DFT results

According to rev-vdW-DF2, the (010) facet of HgCdSe2 in No. 8 (8.7 Å slab) has a calculated VBM–CBM gap of 0.94 eV.
According to DFT-PBEsol, the (001) facet of cryolite-type ScNa3F6 (8.1 Å slab) has an electron affinity (EA) of 1.17 eV.
At the r2SCAN+SOC level, the (010) facet of Zn6HfSc5 in No. 65 (20.9 Å slab) (remark: doubtful: it includes the strain energy of another functional's geometry) shows a surface formation energy of 1.48 J m-2.
According to r2SCAN+SOC, Ti5Si4 in P41212 has an electronic density of states near the Fermi level (within about 0.4 eV) of 0.598 states/eV per atom.
According to BEEF-vdW, Ru substituting for Fe in FeCo5 in P-62m (1 in 6) has an electronic density of states near the Fermi level (within about 0.4 eV) of 1.168 states/eV per atom, an electron spin polarization in an energy window around E_F of -51.98 % and a max. atomic spin moment m_s of 2.587 μB.
According to vdW-DF-cx, AlGaIrCa in No. 160 has an electronic density of states near the Fermi level (within about 0.2 eV) of 0.384 states/eV per atom and an average Fermi velocity of 5.559 10⁵ m/s.
At the MACE-MPA-0 (machine-learned potential) level, BaSr3In2Ga2O10 in P1 shows a cell volume per atom of 15.5 Å³/atom.
According to DFT-HSE06, the (11-20) surface of Ba2NiCu in R3m (4.3 Å film) (remark: doubtful: it includes the strain energy of another functional's geometry) has a surface formation energy of 0.45 J m-2.
According to DFT-HSE06, the (11-20) facet of Al6Cu2CoRu in No. 156 (4.1 Å slab) has an electronic density of states near the Fermi level (within about 0.2 eV) of 0.514 states/eV per atom.
According to DFT-r2SCAN, the (100) facet of MgLiCsS2 in No. 119 (4.2 Å slab) has a surface formation energy of 0.46 J m-2.
According to r2SCAN+D3(BJ)-ATM, the (001) facet of MgSi2O5 in No. 63 (14.4 Å slab) has an electron affinity (EA) of 3.38 eV.
At the rev-vdW-DF2 level, an atomically thin sheet of 1T-CrTe2 (3 ML) shows an electronic density of states near the Fermi level (within about 0.2 eV) of 0.570 states/eV per atom, an electron spin polarization in an energy window around E_F of 55.86 % and a max. atomic spin moment m_s of 2.695 μB.
At the DFT-r2SCAN level, the neutral V(Ca) defect (next to 2 Al, 6 Ca and 6 Mg) in AlMg5Ca6 in No. 12 (24-site supercell, all Δμ = 0 relative to the elemental phases) shows an E_f of 1.17 eV.
At the DFT-r2SCAN level, the Br(Se) defect (next to 2 Cu and 3 Sc) in CuScSe2 in No. 10 (dopant: Br, 12.5%) shows a calculated largest energy gap near the Fermi level of 0.703 eV and a calculated gap between the highest occupied and lowest unoccupied levels of 0.000 eV.
According to PET-OMat-S (machine-learned potential), InPtTh in No. 189 has a stiffness matrix element C44 of 59.04 GPa, a Poisson's ratio (Voigt–Reuss–Hill average) of 0.309, an aggregate compressional wave velocity V_P of 3.737 km/s, a S-wave velocity of the polycrystalline material of 1.964 km/s and a Θ_D (elastic) of 227.8 K.
At the HSE12 level, the Rh(Nb) defect in palmierite-type Nb2Ba3O8 in No. 166 (1 of 4 replaced) shows a calculated gap between the highest occupied and lowest unoccupied levels of 3.158 eV.
According to DFT-HSE06, a neutral Mn interstitial in Cs2Mn3Se4 in Ibam (36-atom cell) (remark: not the ground state) has a calculated largest energy gap near the Fermi level of 1.531 eV, a calculated gap between the highest occupied and lowest unoccupied levels of 0.393 eV, a net spin magnetization integrated over the cell of 63 μB and a max. atomic spin moment m_s of 4.574 μB.
According to DFT-r2SCAN, the (100) facet of Ni8Nb in No. 139 (3.7 Å slab) has a total magnetic moment per atom of 0.52 μB per atom.
At the HISS level, PtRuMoW in No. 47 shows an electronic density of states near the Fermi level (within about 0.4 eV) of 0.395 states/eV per atom.
At the DFT-r2SCAN level, SnGeTe2S2 in No. 5 shows a reciprocal of the direction-averaged inverse hole effective mass of 0.984 m0 and a mixing enthalpy with respect to I-4 SnGeS4 and I-4 SnGeTe4 of 17.66 meV atom⁻¹.
According to DFT-HSE06, the Pb(In) defect in InZr2N in No. 194 (1 of 8 replaced) has an electronic density of states near the Fermi level (within about 0.4 eV) of 0.329 states/eV per atom.
According to PBEsol+D3(BJ), the neutral H(i) defect in Al3InP4 in No. 6 (32-site supercell, all Δμ = 0 relative to the elemental phases) (remark: doubtful: it includes the strain energy of another functional's geometry) has an E_f of 1.37 eV.
At the DFT-r2SCAN level, the (100) facet of Cr2La2CSi2 in No. 139 (9.9 Å slab) shows a surface formation energy of 1.01 J m-2.
At the DFT-HSE06 level, the (001) facet of Ga2Zn3Ag2 in No. 12 (13.0 Å slab) shows an electronic density of states near the Fermi level (within about 0.2 eV) of 0.213 states/eV per atom.
At the rVV10 level, the Fe(Pt) defect (site 2 of 4) in PtSeTe in No. 156 (dopant: Fe, 6.25%) shows an electronic density of states near the Fermi level (within about 0.4 eV) of 0.406 states/eV per atom, an electron spin polarization in an energy window around E_F of -7.76 %, a net spin magnetization integrated over the cell of 0.688 μB and a max. atomic spin moment m_s of 0.779 μB.
At the DFT (LDA) level, Sn2CdBeP4 in No. 82 shows a reciprocal of the direction-averaged inverse hole effective mass of 0.160 m0.
At the BEEF-vdW level, Sn4Cu2Ni in No. 166 shows an electronic density of states near the Fermi level (within about 0.4 eV) of 0.406 states/eV per atom.
At the N12 level, Pd5S2 in C2/c (remark: doubtful: it includes the strain energy of another functional's geometry) shows an E_f of -0.20 eV atom⁻¹.
According to DFT-HSE06, InAl3Pt4Ta4 in No. 215 has an E_f of -0.77 eV atom⁻¹.
At the DFT-HSE06 level, RhMnCl6 in No. 5 shows a max. atomic spin moment m_s of 3.764 μB.
According to MACE-MPA-0 (machine-learned potential), La2Co7PtSi2 in C2/m has an E_f of -0.39 eV atom⁻¹.
According to DFT-PBEsol, the (110) surface of half-Heusler MgPdSb in F-43m (15.5 Å film) (remark: doubtful) has an electronic density of states near the Fermi level (within about 0.2 eV) of 0.427 states/eV per atom.